crystal  symmetry  system  theory  remark  result
SrF2 (111)  -  reaction Sr(NMe2)* + F* + Ga(NMe2)3(g) → Sr(NMe2)2* + GaF(NMe2)2(g) at a top Sr atom (originally bonded to 7 F), 1.29 nm² cell  ωB97M-V//r²SCAN+rVV10  not checked against measurements  ΔE_uptake of the ligand 1.48 eV
bilayer of H-WSeTe (Se-W-Te from the bottom) sliding from AbA BcB to AbA CaC stacking  -  sites lettered from the bottom, anions in capitals  r²SCAN+rVV10  -  unit-cell parameter frozen at the single-layer value 3.419 Å
SiO2 on fully strained Si0.75Ge0.25(001) (a∥ = a_Si)  -  Si dangling bond (backed by two Si and one Ge, a model of the Pb1 centre) near the interface, 1.0 Å into the Si0.75Ge0.25 from interface 1, total charge 0, reaction: Si-Cl + H2O → Si-OH + HCl  r²SCAN  one path at one site in one model; an end point may not be fully relaxed; only H's modes are counted, with one too many at the saddle; not checked against measurements  ZPE(TS) − ZPE(initial state), H isotope 0.003 eV; zero-point energy of the transition state minus that of the reactant state, with deuterium 0.002 eV; zero-point vibrational energy correction to the reverse activation barrier, ordinary hydrogen (¹H) 0.108 eV; ΔZPE of the reverse barrier with deuterium 0.076 eV; ZPE correction to ΔE_rxn with ordinary hydrogen (protium) -0.105 eV; zero-point vibrational energy (ZPVE) correction to the energy of reaction, deuterium case -0.074 eV
wurtzite GaN  P63mc  F on N's site next to Zn on Ga's site, charge 0, spin 1/2, about C1 symmetry, nucleus: Zn with 3 N at 1.96 to 1.98 Å and 1 F at 2.20 Å, part of the defect, 3.43 Å from the atom with the most spin  HSE  this charge is never the stable one; the isotropic part lacks core polarization  principal component of A(⁶⁷Zn) with the smallest absolute value 1.07 MHz; zinc-67 hyperfine interaction along the principal axis of intermediate coupling strength 1.25 MHz; ⁶⁷Zn A-tensor principal value (largest by magnitude) 5.16 MHz
H atom transfer from adsorbed HCN to the Al-terminated Ni2Al3(10-11) surface, leaving CN*  -  -  RPBE//rev-vdW-DF2  -  activation energy from the adsorbed reactant 1.42 eV; ETS − E(gas-phase reactant) -0.32 eV
ZnO:Tl (P63mc, [Tl] = 2.6×10²¹ cm⁻³, 6.25% of Zn sites)  -  periodic array of neutral dopants, at the undoped r2SCAN lattice, no spin-orbit coupling  r²SCAN  not checked against measurements  EF − E_CBM of the pure host at equal electron concentration with a homogeneous compensating background charge 1.785 eV
H interstitial in amorphous In-Ga-Zn-O (In:Ga:Zn = 10:1:1)  -  177-atom sample no. 2  DD-PBE0 + transition-state theory with r²SCAN prefactors  a learned potential made the glass; the activation energy is too high, to judge by measurements  diffusion activation energy of the defect (charge state +1, 100–400 °C) 1.36 eV; log10 of the pre-exponential factor of the diffusion coefficient in cm²/s, q = +1, from 100 to 400 °C -1.2
Ni at the coincidence boundary between Mo (110) and Ru (0001)  -  substituting for Mo 1.2 Å from the interface plane, one solute atom per 1.05 nm², matched at 15:16 surface cells, rotated by 24.7°, Ru strained by 3% and 0.9%  r²SCAN  not checked against measurements; an idealized interface, with no sites tried inside the Ru  solute segregation energy, referenced to a substitutional site in bulk Mo (negative values favour segregation) -0.38 eV
MoCl4(ads) → MoCl3(ads) + Cl(ads) on Mo(110) at a NH precoverage of 10.7 nm⁻²  -  1.12 nm² cell  r²SCAN+rVV10//rev-vdW-DF2  the same calculation in rev-vdW-DF2 missed its lab check on clean surfaces' barriers; an adsorbed state may be short-lived  activation energy from the adsorbed reactant 0.01 eV
m-HfO2  -  Si_Hf–Li_i pair, charge 0, spin 1/2, about C1 symmetry, nucleus: Si with 3 O at 1.64 to 1.67 Å and 1 Li at 2.36 Å, part of the defect and with the most spin  HSE  this charge is never the stable one; the isotropic part lacks core polarization  ²⁹Si principal hyperfine coupling constant (smallest in magnitude) -1257 MHz; intermediate-magnitude principal value of the ²⁹Si hyperfine tensor -1258 MHz; ²⁹Si A-tensor eigenvalue of greatest magnitude -1445 MHz
bare hexagonal La2O3(0001)  -  surface O atom (bonded to 4 La; 1.0 Å below the adsorbate-free surface's top heavy atom) beside reacted acetylacetone (enol) (split into C5H7O2 (on La) and H (on O)), coverage 0.83 per nm²  HSE06 ΔSCF on r²SCAN+rVV10 geometries  its lab check passed, but had no case like this; other products may be lower; a little less sure, as it converged slowly  O 1s binding energy (referenced to the vacuum level of the adsorbate-free surface, calibrated to one measured line) 532.97 eV
(111) face of bare iridium  -  ordered monolayer of the thiol C2H6S (R-SH → RS* + ½ H2, R = ethyl), 5.24 molecules per nm², 1 per cell  optB88-vdW on rev-vdW-DF2 geometries  this kind of calculation missed its lab check; such changes were mostly too negative; noisy by about 0.05 eV  ΔΦ -2.21 eV
clean (0001) surface of titanium  -  surface Ti atom (bonded to 9 Ti, and to N of the adsorbate; level with the adsorbate-free surface's top heavy atom) beside the adsorbed product of the step N2H4 → NHNH2* + H* (N2H4 dissociates at a bond to H), coverage 0.84 per nm²  PBEsol ΔSCF on r²SCAN+rVV10 geometries  its lab check passed, but had no case like this; the product may have lower forms  Ti 2p3/2 core-level binding energy relative to EF (calibrated against one experimental peak) 453.77 eV; Ti 2p3/2 BE shift from the substrate signal 0.04 eV
TiSi2  Cmcm  interstitial Sb  r²SCAN  not checked against measurements; it pushes an atom of Si off its site  solution energy of Sb relative to bulk Sb 6.31 eV
In2O3 (amorphous)  -  O atom (bonded to 4 In; 3.35 Å from the defect) at interstitial H (charge -1; as a hydroxyl; nearest metals In at 2.5 Å, In at 2.6 Å, In at 2.8 Å, In at 2.8 Å and In at 3.0 Å)  r²SCAN  such values missed their lab check; a learned potential made the glass; it may ionize in a larger cell; metals trap two of the electrons, and in HSE06 such forms are almost never as stable as charge +1; includes a lasting rearrangement of the glass  C_Q(¹⁷O) -2.75 MHz; quadrupole asymmetry parameter η 0.66
HfZrO4  #4  Ag_Hf center, an ordered alloy  G0W0@r²SCAN + r²SCAN relaxation energies  less sure for a partly filled d or f shell; the host's gap may be too narrow; not converged with the cell's size; not checked against measurements  (-/0) CTL above the VBM 1.12 eV; (2-/-) CTL above the VBM 1.90 eV; (3-/2-) CTL above the VBM 2.95 eV
cubic Y2O3  #206  Cu_Y center, on the Y site with 6 O neighbours at a mean 2.28 Å, net spin 2 μB at charge +2 and 1 μB at charge +1  HSE  the same atoms are lower as another defect; such energies were too low in their lab check  vertical PL energy, conduction band electron captured by the defect at q = +2 4.10 eV
wurtzite AlN  P63mc  B on Al's site next to Ca on Al's site, charge +1, C1 symmetry, local vibrational mode: the 2nd highest of 2  RPBE at r²SCAN's lattice  may lie within the host's longitudinal optical band  wave number within the harmonic approximation 947 cm-1
the aqueous cleavage of the Si-Si bond of SiH(SiH3)2-SiH3 (a cluster model of silicon) by OH⁻  -  2 further explicit waters, etchant at 1 mol/L, associative path  LC-ωPBE-D3(BJ)/SMD//B3LYP-D4  this method missed its lab check  free energy of the product complex with respect to the isolated reactants at 25 °C -48.8 kJ/mol
H interstitial in amorphous In-Sn-O (In:Sn = 1:1)  -  -  DD-PBE0  a learned potential made the glass; not checked against measurements  standard deviation of ε(+1/-1) across sites (hydride only for q = -1) 0.17 eV
amorphous In-Ga-Zn oxide (In:Ga:Zn = 2:3:1)  -  O atom (bonded to 1 In, 1 Ga and 2 Zn; 3.95 Å from the defect) at an O vacancy with one H 2.5 Å away (charge -1; as H on metal; the missing O was bonded to 2 Ga and 1 Zn; the metals nearest to the vacant site are Ga at 1.4 Å, Zn at 1.6 Å, Ga at 2.9 Å, Ga at 3.4 Å and Zn at 3.4 Å)  r²SCAN  such values missed their lab check; a learned potential made the glass; metals trap two of the electrons, and in HSE06 such forms are almost never as stable as charge +1  C_Q(¹⁷O) -3.22 MHz; quadrupole asymmetry parameter η 0.52
an antiparallel bilayer of CdI2-type ZnBr2 midway between AbC AcB and AbC BaC stacking  -  sites lettered from the bottom, anions in capitals  rev-vdW-DF2  not checked against measurements; sensitive to the choice of valence shells  relative energy ΔE (reference: AbC AcB stacking) 11.23 meV per unit cell; distance from the top atomic plane of the lower layer to the bottom atomic plane of the upper layer 3.359 Å
aqueous cleavage of the In-O bond of In(OH)2(H2O)-OGa(OH)2(H2O) (a cluster model of an oxide of In, Ga, Zn or Sn, such as IGZO or ITO) by H2O2 (keeping its O-O bond)  -  3 further explicit waters, etchant at 1 mol/L, a path on which the metal first binds the new group  ωB97M-V/C-PCM//B3LYP-D4  this method missed its lab check; the metal has fewer neighbors than in many solids, so may react far more easily than its film; the metal may hold too few waters; ωB97M-V's barriers on metals are below measured ones; forms with a further bridge, which can be much lower, were left out  ΔG‡(25 °C, largest rise from reactants or any earlier minimum) 37.8 kJ/mol; base-10 logarithm of the per-bond Eyring rate in s⁻¹ at 25 °C and an etchant concentration of 1 mol L⁻¹ 6.2
diffusion of the interstitial F along the Σ9 (221)[1-10] symmetric tilt grain boundary in CsCl-type NiAl  -  -  GGA-PBEsol  not checked against measurements  ΔEm ([1-10]) 0.64 eV; ΔEm ([11-4]) 2.33 eV; excess migration barrier over bulk for the easiest direction 0.41 eV; migration barrier in the easiest direction minus the bulk's, plus the segregation energy -1.85 eV